First-principles data

At the r²SCAN+U level, NiMnRh2O6 (nickel manganese rhodium oxide) [R3, rhombohedral] shows a net magnetic moment of 0.10 μB per atom.